Simulation summary

PBEsol on HSE06 geometries gives a N_O-Al_Hf pair in HfO₂ (Pca2₁) (charge -1, spin 1/2, on the O site with 3 Hf at a mean 2.10 Å, about C1 symmetry, nucleus: Hf with 6 O at 2.02 to 2.31 Å and 1 N at 2.22 Å, 2.22 Å from the atom with the most spin, mean of 2 alike) (remark: the electron may be partly the host's own) an integrated spin magnetization in the atom's Voronoi volume of -0.003 electrons.

PBEsol + defect scattering theory predicts that N at a vacancy of Ni near Ni on Al's site in Ni2Al3 (P-3m1) (replacing one 1a Al atom) (remark: not checked against measurements) has an orientationally averaged specific residual resistivity (dilute limit) of 36.4 μΩ cm per at.%.

r²SCAN gives one impact of a neutral 25 eV Ar atom on chlorine-terminated germanium (100) in the 2×1 reconstruction (one Cl at each end of every dimer) (incident along the normal, on a line that passes 0.71 Å from Ge 2.6 Å below the top and 1.29 Å from Ge 4.0 Å below the top, slab at 0 K) (remark: not checked against measurements; one trajectory, not a mean) an E(relaxed slab) + E(departed species at rest) − E(initial slab) − E(free projectile) of 2.12 eV.

harmonic transition-state theory on rev-vdW-DF2 gives the fragmentation of adsorbed Si₃H₈ into adsorbed SiH₃SiHSiH₃ and one hydrogen adatom on the Si-terminated (111) face of C54 TiSi₂ precovered with bromine at an areal density of 8.8 atoms/nm² (1.36 nm² cell) (remark: this method missed its lab check on clean surfaces' barriers; the surface itself rearranges; the layer rearranges into a lower form than its reference; it may split as it lands; the layer has a lower arrangement that the search missed; counts from the reactant's rearranged layer; the top may be too high, as its layer is in a higher form than the reactant's; the search may have missed a lower arrangement of the layer; may include a further rebuilding of the surface; the layer is metastable) a log10(k1/s⁻¹), forward step, T = 200 °C of -9.3, a log10(k1/s⁻¹), forward step, T = 300 °C of -5.7 and a log10(k1/s⁻¹), forward step, T = 400 °C of -3.2.

r²SCAN predicts that an O atom (bonded to 3 Ga; 3.70 Å from the defect) at interstitial H (charge +1; as a hydroxyl; nearest metals Ga at 2.3 Å, Ga at 2.5 Å, Zn at 2.6 Å, Ga at 2.6 Å and Zn at 3.1 Å) in amorphous gallium-zinc oxide (5:1 Ga:Zn) (remark: not checked against measurements; a learned potential made the glass; without the cell's charged background, about 0.2 eV higher per unit of positive charge; with the core hole its sign may differ) has a ΔEB(O 1s, initial state) with respect to the pristine-film O average of 0.43 eV and an initial-state O 1s core-level shift (CLS) from the same atom's binding energy in the pristine structure of 0.32 eV.

r2SCAN+rVV10 gives a C atom (bonded to H and 2 N) of intact adsorbed imidazole on surface-hydroxylated m-ZrO₂(-111) (4.5 OH_br/nm²) (coverage 0.75 per nm²) a C–H bond length of 1.08 angstrom, a shortest C–N bond length of 1.32 angstrom, a length of the longest carbon–nitrogen bond of 1.35 angstrom and a height above the topmost non-hydrogen atom of the adsorbate-free surface of 1.6 angstrom.

r2SCAN+rVV10 gives a free-standing rutile (P42/mnm) GeO₂(110) slab with 4 cation layers (2×1 cell, with 2 HF taken up on each face per 36 Å² cell) (remark: not checked against measurements) a mean d(cation–F) for 1-coordinate F at the surface of 1.78 angstrom, an avg. Bader charge of surface F (1-fold cation-coordinated) of -0.73 e, a ⟨M–O⟩ bond length of 3-coordinated surface O atoms of 1.89 angstrom, an average q_Bader of surface O bound to 3 cations of -1.29 e, a ⟨dM–OH⟩ for surface μ_2-OH of 1.93 angstrom and an average Bader charge on surface OH groups coordinated to 2 metal atoms of -0.58 e.

HSE gives a V_Mg-Na_Mg pair in rock-salt MgO (charge +1, spin 2, about C2v symmetry, nucleus: O with 5 Mg at 2.06 to 2.09 Å, 3.04 Å from the atom with the most spin, mean of 2 alike) a ¹⁷O hyperfine coupling (Axx + Ayy + Azz)/3 of -5.38 MHz, an electron–nuclear dipolar coupling constant T for ¹⁷O (A∥ = A_iso + 2T) of -5.50 MHz, an eQV_zz/h at the ¹⁷O nucleus of -1.85 MHz, an EFG asymmetry (Vxx − Vyy)/Vzz of 0.05, an integrated spin magnetization in the atom's Voronoi volume of 0.182 electrons and a l = 0 projected spin population in the atom's PAW sphere of 0.004 electrons.

rev-vdW-DF2 gives the band of the symmetric C-H stretch of CH3 bonded to Al (one mode per cell) at the reacting site before the step AlMe2* → AlMe* + Me* (earlier: AlMe3 monomer dissociates at its bond to Me) on Ru(0001) (clean) (1.0 nm² cell) (remark: such values missed their lab check in r2SCAN+rVV10; one Me had left the Al atom beforehand, which the equation doesn't show; other bonds also changed, which the equation doesn't show) a wave number (harmonic) of 2925 cm-1.

LAK on r2SCAN geometries predicts that an O atom (bonded to 2 Ga and 2 Zn; 3.63 Å from the defect) at interstitial H (charge -1; as H on metal; nearest metals Zn at 1.7 Å, Zn at 1.7 Å, Ga at 2.6 Å, Ga at 3.0 Å and Zn at 3.4 Å) in amorphous Ga-Zn oxide (Ga:Zn = 1:1) (remark: such values missed their lab check; a learned potential made the glass; the structure isn't a minimum in HSE06; usually not the lowest form at this charge) has a nuclear quadrupole coupling constant C_Q of ¹⁷O of -3.19 MHz.

rev-vdW-DF2 gives an individual chromium atom adsorbed on Si(111) whose outermost atoms are each terminated by one chlorine atom (remark: the same calculation in r2SCAN+rVV10 missed its lab check on barriers; the adatom is metastable, as it's lower once it enters or rearranges the surface) an adatom migration barrier for hopping in the most favorable direction of 0.109 eV.

r²SCAN gives amorphous gallium-zinc oxide (1:2 Ga:Zn) (defect-free) (remark: such values missed their lab check; a learned potential made the glass) a mean absolute ¹⁷O quadrupolar coupling constant C_Q averaged over 7 quenched samples of 3.67 MHz, a ¹⁷O NMR quadrupolar coupling C_Q (mean absolute value, minimum over 7 melt-quench models) of 3.60 MHz, a ¹⁷O ⟨abs(C_Q)⟩ (max over 7 quenched cells) of 3.87 MHz, a 1σ inter-sample scatter of the mean ¹⁷O NQCC magnitude, C_Q, over 7 quenched models of 0.09 MHz, a mean magnitude of the ⁶⁷Zn nuclear quadrupole coupling constant C_Q, averaged over 7 quenched samples of 23.2 MHz and a mean size of the quadrupole coupling C_Q of ⁶⁷Zn, lowest of 7 quenched samples of 21.5 MHz.

RPBE//r2SCAN+rVV10 gives the reaction O-H* + SiH3(NiPr2) → O-SiH3* + HNiPr2 (first ligand exchange) on La₂O₃ (0001) (hexagonal, hydroxylated, 10.0 OH/nm²) (1.20 nm² cell) (remark: r2SCAN+rVV10 missed its lab check on barriers; a higher saddle may lie on the way) an Ea (relative to the adsorbed state) of 0.63 eV, an apparent activation energy (TS relative to the separated reactants) of 0.93 eV, a backward barrier from the adsorbed products of 1.33 eV and a max(Ej − Ei) over all states i and later states j of the reaction path, including the desorbed state of 0.93 eV.

r²SCAN predicts that interstitial H at the C core of the 30° Shockley partial in SiC (F-43m) (Burgers vector 1/6⟨112⟩, line along ⟨110⟩, glide plane (111), core structure: glide set, with its core atoms paired along the line, one defect per 12.3 Å of line) (remark: not checked against measurements) has a Fermi level above the bulk VBM at which the defect at the core changes between charge states 0 and -1 of 1.30 eV and a charge transition level ε(+1/-1) in the bulk, relative to the VBM of 1.30 eV.

LAK ΔSCF on r2SCAN geometries predicts that a Ga atom (neighbours O at 1.83, 1.84, 1.87 and 1.92 Å; nearest metal In at 3.09 Å; 3.19 Å from the defect) at an O vacancy (charge +2; the missing O was bonded to 1 In, 2 Ga and 1 Zn; nearest metals In at 2.2 Å, Ga at 2.3 Å, Ga at 2.3 Å, Zn at 2.4 Å and Ga at 3.2 Å) in amorphous 1:2:1 indium-gallium-zinc oxide (remark: not checked against measurements; a learned potential made the glass; includes a lasting rearrangement of the glass; without the cell's charged background, about 0.2 eV higher per unit of positive charge) has a Ga 2p core-level shift (CLS) from the mean Ga binding energy in the pristine film of 0.62 eV.

GGA-PBEsol predicts that polar orthorhombic (Pca21) Hf0.5Zr0.5O2 with Sr on 3.12% of the cation sites and compensating vacancies on 1.56% of the O sites ((111) film at +2% biaxial strain, one quasi-random Zr16Hf15SrO63 cell, uniform polarization reversal with oxygen crossing the cation planes, through Pbcm) (remark: the same calculation in r2SCAN+rVV10 missed its lab check; real films switch at far lower fields) has an Ec (intrinsic, max. path slope, forward) of 18.5 MV/cm and a homogeneous-switching coercive field from the path's steepest slope, backward of 16.5 MV/cm.

GGA-PBEsol gives Zn₀.₆₇Mg₀.₃₃O, layered hexagonal, buckling suppressed by constraint, Sc dopant on 12.5% and compensating V_cation on 6.25% of cation sites (stress-free, one quasi-random Zn23Mg16Sc6O48 cell) (remark: not checked against measurements) an a-axis lattice parameter of 3.492 angstrom and a c-axis lattice parameter of 4.348 angstrom.

r²SCAN predicts that migration of the Cl interstitial in Mo₂C (Pbcn) (at the highest saddle for diffusion in three dimensions, Cl next to 4 Mo and 3 C, host C displaced off the lattice sites) has a Cl vibrational energy ħω (lowest of three modes, frozen host lattice) of 45 meV, an energy quantum of the second-highest of the three localised chlorine vibrations with the host held fixed of 52 meV and a highest vibrational mode energy ħω of Cl (host atoms fixed) of 64 meV.

rev-vdW-DF2 predicts that the reaction AlH(CH3)2* → Al(CH3)2* + H* on Al-terminated Al3Ta(110) precovered with 5.7 I per nm² (1.4 nm² cell) (remark: this method missed its lab check on clean surfaces' barriers; any barrier to entering the layer is left out) has an energy of the activated complex relative to the reactant in the gas phase of -1.08 eV.

LDA gives polar Pca2₁ ZrO₂ with cation-site fractions of 6.25% Mg and 12.5% Ta (stress-free, one quasi-random Zr26Ta4Mg2O64 cell, uniform polarization reversal through the tetragonal structure) (remark: not checked against measurements) an activation barrier for ferroelectric switching of 36.4 meV per formula unit, an energy of the switched state referenced to the as-built state, dopants staying on the same sites of -5.6 meV per formula unit and a ½ΔP on switching, c-axis component of 55.4 μC/cm2.

rev-vdW-DF2 gives an adlayer of dmap on Al/Cu-terminated η2-CuAl(001) (axes b < c < a) (1.23 nm² cell, dmap: 1-dimethylamino-2-propoxide) (remark: may be far too high, as forms that rebuild the surface were set aside) an electron work function at a surface coverage of 4.1 nm⁻² of 3.04 eV and a mean Bader charge per adsorbate at 4.1 per nm² of -0.88 e.

r2SCAN molecular dynamics gives one impact of a neutral 50 eV Ar atom on bare (110) face of Mo (incident along the normal, aimed at a point 0.1 Å from the middle of the widest gap between the top atoms, on a line that passes 1.56 Å from Mo at the top and 1.72 Å from Mo at the top, slab at 0 K, depths below the host's highest atom, negative above it) (remark: one trajectory, not a mean) a projectile nearest-neighbour distance after 0.8 fs of 4.22 angstrom, a projectile nearest-neighbour distance after 5 fs of 3.62 angstrom, a projectile nearest-neighbour distance after 9.2 fs of 3.05 angstrom, a projectile nearest-neighbour distance after 13.4 fs of 2.51 angstrom, a projectile nearest-neighbour distance after 17.7 fs of 2.05 angstrom and a projectile nearest-neighbour distance after 22.4 fs of 1.74 angstrom.

HISS predicts that Ga on In's site next to a vacancy of In in bixbyite In2O3 (Ia-3) (on the In site with 6 O neighbours at a mean 2.19 Å and the In site with 6 O neighbours at a mean 2.19 Å, net spin 1 μB at charge -2 and 0 μB at charge -3, in a metastable form at charge -3) (remark: one charge is never the lowest (negative U); such values missed their lab check) has a vertical photoionization energy for electron emission from charge state -3 of 2.32 eV.

RPBE + defect scattering theory predicts that Zr on Si's site near Si on Co's site in CoSi₂ (Fm-3m) (remark: not checked against measurements) has a residual resistivity per atomic percent in the dilute limit of 18.5 μΩ cm per at.%.

ωB97X-D3(BJ) gives the gas-phase protolysis MoH2Cp2 + HN(CH3)2 → MoH(N(CH3)2)Cp2 + H2 a new Mo–N bond length in the first product of 2.06 angstrom, a Mayer bond order of the new Mo-N bond in the first product of 0.84, a charge on Mo in the first product from Hirshfeld population analysis of 0.48 e, a d(H–H) of the new bond in the second product of 0.76 angstrom and a H–H Mayer bond order (newly formed bond, second product) of 1.00.

HSE predicts that Na_Al in ordered Ga₀.₇₅Al₀.₂₅P (P-43m) (an ordered alloy) has a 0–0 transition energy for electron capture starting from charge state -1 of 1.46 eV, a lattice reorganization energy λ (e⁻ capture, initial q = -1) of 0.31 eV, an average phonon energy for electron capture in charge state -1 of 27 meV, a lower bound to the Huang-Rhys S factor for electron capture at a centre in charge state -1 of 11.5, a classical barrier for nonradiative electron capture in the -1 charge state of 1.06 eV and a PL band maximum ħω_max for radiative capture of a CBM electron in charge state -1 of 1.15 eV.

RPBE//rev-vdW-DF2 gives Cu(acac)2 adsorbed on Al-terminated θ-CuAl2(001) precovered with 2.7 CH3CH(CH2)CH3 per nm² (1.83 nm² cell, acac: acetylacetonate) (remark: the same calculation in rev-vdW-DF2 missed its lab check on clean surfaces; the surface itself rearranges; the layer rearranges into a higher form than its reference, and a lower one may exist; it may split as it lands; the search may have missed a lower arrangement of the layer; the clean surface was searched harder than the layer) a change in E_ads with respect to the pristine surface (positive = less strongly bound) of 1.84 eV.

ωB97X-D3(BJ) gives an intermediate of the gas-phase ligand exchange TaH2F3 + BH3 → TaH3F2 + BH2F (singlet, with both the old and the new bonds) a B–F separation for the bond created by the reaction of 1.45 angstrom and a B–F Mayer BO (bond made in the reaction) of 0.80.

HSE06-D3(BJ)//r2SCAN+rVV10 gives the reaction O-H* + WF6 → O-WF5* + HF (first ligand exchange) on dried amorphous SiO2, with strained, exposed Si and 1.4 free OH per nm² (1.45 nm² cell) (remark: one patch of a glass that a learned potential made) a slab LUMO energy relative to vacuum after the reaction step (any gaseous product removed) of -4.66 eV.

r2SCAN on r2SCAN+rVV10 geometries predicts that a surface Ti atom (bonded to 5 N, and to F of the adsorbate; 0.2 Å above the adsorbate-free surface's top heavy atom; one of 3 alike) beside reacted SF4 (split into FS (on Ti) and 3 × F (on Ti)) on clean TiN(100) slab (coverage 0.86 per nm²) (remark: other products may be lower) has a ground-state Bader charge of Ti of 2.06 e, a final-state Bader charge of Ti, including the core-hole charge of 1.70 e and a highest minus lowest initial-state Ti 2p3/2 core-level shift (CLS) among like atoms of 0.07 eV.

PBE0-D3(BJ)//ωB97X-D3(BJ) gives the gas-phase dissociative ionization e⁻ + Zn(NiPr2) → Zn + NiPr2⁺ (rearranged) + 2 e⁻ (remark: not checked against measurements) a 0 K thermochemical limit for the reaction of 5.11 eV.

r2SCAN+rVV10 gives the reaction Al-O + NH3 → Al-NH2 + H-O of one molecule with one Al-O bond in amorphous Al₂SiO₅ network (at one 1.8 Å bond picked as typical, with the attacked Al bonded to 4 O, and the leaving O to 1 Si and 2 Al at angles of 92° and 138° to the bond) (remark: a learned potential made the glass; other bonds change too) a zero-point vibrational energy correction for the pre-reactive complex with respect to the separated molecule and glass of 0.15 eV and a ZPE(products) − ZPE(free reactant molecule) − ZPE(empty glass) of 0.13 eV.